| formula | symmetry | functional | result |
|---|---|---|---|
| trigonal intermetallic Mn₂Ni₃Al | P3̄m1 | r2SCAN | zz component of the Al electric-field-gradient tensor in its principal axis system 0.10 ×10²¹ V/m²; electric field gradient asymmetry η at the aluminum nucleus 0.00; absolute value of the nuclear quadrupole coupling constant of aluminum 0.370 MHz; highest ν_NQR(Al) 0.111 MHz |
| trigonal BaRhTeO₆ | P312 | r2SCAN | band-gap shift per unit pressure -3.7 meV/GPa; calculated change in band gap per unit volumetric strain 0.34 eV; calculated hydrostatic deformation potential of the lowest direct gap (dE/d ln V) 0.35 eV; logarithmic derivative of the magnetic moment with respect to volume 0.12; bulk modulus B 91.8 GPa |